First-principles data

Formula, Space group, Case, Method, ΔE_sub [eV]
MoPtNi2, Pnma, "Al substituting for Pt, 1 in 8", PET-OMat-S (machine-learned potential), 0.20